Calculated properties

DFT (PBEsol) predicts that YNi6P4 [P-6m2] has an E$_{form}$ of -0.8 eV per atom. hybrid DFT (HSE06) predicts that CoIr$_{3}$ [Pm$\bar{3}$m, cubic] (remark: doubtful: a missing or small moment may come from starting with too little spin, or none) has a mean density of states in a window of roughly ±0.2 eV centred on E$_{F}$ of 0.939 states/eV per atom and an avg. Fermi velocity v$_{F}$ of 4.747 10⁵ m/s. r2SCAN-L predicts that CaLaRu$_{2}$Sn$_{2}$ [P4mm, tetragonal] has a mean density of states in a window of roughly ±0.4 eV centred on E$_{F}$ of 0.575 states/eV per atom. DFT-LDA predicts that RuRh3 [I4/mmm] (remark: without LO-TO splitting) has a highest phonon wavenumber at q = 0 (without LO–TO splitting) of 229 cm⁻¹. HSE06+BSE predicts that rhombohedral KNbO3 [R3m] has a binding energy of the lowest Q = 0 exciton of 0.554 eV and a refractive index n at 589 nm with electron-hole interaction of 2.332. In the lab, KNbO3 (Amm2) shows a refractive index of 2.3. hybrid DFT (HSE06) predicts that Ga$_{2}$VZn [P4/mmm, tetragonal] has a bulk modulus K of 97 GPa. PET-OMAD-S (machine-learned potential) gives Ti2TaW5 [C2/m] (+3% biaxial strain in the (001) plane) (remark: without LO-TO splitting) a highest phonon wavenumber at q = 0 (without LO–TO splitting) of 291 cm⁻¹. hybrid DFT (HSE06) predicts that Rh$_{3}$SbZn$_{2}$ [P$\bar{3}$m1, trigonal] (uniaxial strain ∥ [11$\bar{2}$0]: +2%) has a mean density of states in a window of roughly ±0.2 eV centred on E$_{F}$ of 0.335 states/eV per atom, a strain energy of 3.823 meV per atom and a σ (uniaxial, tension positive) of 4.243 GPa. MACE-MPA-0 (machine-learned potential) predicts that ZrTiCSe [P-6m2] has a C$_{44}$ of 96.20 GPa, a Poisson's ratio (Hill) of 0.248, an aggregate compressional wave velocity V$_{P}$ of 6.526 km/s, a transverse acoustic velocity v$_{T}$ in polycrystalline form of 3.776 km/s and a Debye characteristic temperature from elastic data of 505.1 K. HSE06+BSE gives LiMgNaSe$_{2}$ [P3m1, trigonal] a refractive index n at 589 nm with electron-hole interaction of 2.428. LDA+SOC gives 1T-PdTe$_{2}$ (uniaxial ε_[11$\bar{2}$0] = +2%, ε$_{⊥}$ = 0) a mean density of states in a window of roughly ±0.2 eV centred on E$_{F}$ of 0.514 states/eV per atom and an avg. Fermi velocity v$_{F}$ of 5.713 10⁵ m/s. PET-OMat-S (machine-learned potential) gives MgPd$_{3}$Sc$_{2}$ [P4/mmm, tetragonal] (uniaxial strain ∥ [110]: +1.2%) a strain energy of 0.769 meV per atom and a σ (uniaxial, tension positive) of 1.159 GPa. PET-OMat-S (machine-learned potential) gives HfO$_{10}$Ta$_{2}$W [P4mm, tetragonal] a lowest ω$_{opt}$(Γ) (< 0 if imaginary) of 47.11 cm⁻¹. PET-OMat-S (machine-learned potential) gives NbNi$_{2}$V$_{3}$ [Fmm2, orthorhombic] a bulk modulus K of 184 GPa. DFT (PBEsol) predicts that MnP-type PdSi [Pnma] (-3.6% biaxial strain in the (100) plane, other dimensions held) has a mean density of states in a window of roughly ±0.2 eV centred on E$_{F}$ of 0.266 states/eV per atom, a strain energy of 50.47 meV per atom and an average in-plane normal stress (+ tensile, − compressive) of -16.82 GPa. HSEsol gives Cd3As2O8 [P-1] an average electron effective mass of 0.33 m_e. rVV10 gives BiLu$_{2}$O$_{6}$Sb [R3, rhombohedral] a cell volume per atom of 16 Å³ per atom. hybrid DFT (HSE06) predicts that Sr2MgZn [P4/mmm] has a Debye characteristic temperature from elastic data of 209.1 K. r2SCAN+rVV10 gives Co$_{2}$FeRuSc$_{2}$Zr$_{2}$ [I4mm, tetragonal] a mean density of states in a window of roughly ±0.2 eV centred on E$_{F}$ of 0.369 states/eV per atom. PET-OMat-S (machine-learned potential) predicts that Hf$_{2}$N$_{4}$RuZr [P4mm, tetragonal] (remark: without LO-TO splitting) has a highest phonon wavenumber at q = 0 (without LO–TO splitting) of 748 cm⁻¹. optB88-vdW predicts that B2 RhY (remark: doubtful) has a mean density of states in a window of roughly ±0.2 eV centred on E$_{F}$ of 0.374 states/eV per atom and an avg. Fermi velocity v$_{F}$ of 3.544 10⁵ m/s. DFT (r2SCAN) gives AgInSe$_{2}$ [R$\bar{3}$m, rhombohedral] (uniaxial strain ∥ [1$\bar{1}$00]: -0.75%) a calculated band gap of 0.0 eV. When unstrained AgInSe2 (chalcopyrite, I-42d) is measured, the band gap is 1.25 eV. DFT (PBEsol) gives As$_{3}$GaIn$_{3}$Sb [Pmm2, orthorhombic] (cell parameters taken from In$_{3}$GaP$_{3}$Sb) (remark: without LO-TO splitting) a highest phonon wavenumber at q = 0 (without LO–TO splitting) of 265 cm⁻¹. DFT (PBEsol) gives Au$_{4}$Cu [I4/mmm, tetragonal] a product of resistivity and electron mean free path along the c direction of 9.413 10⁻¹⁶ Ω m².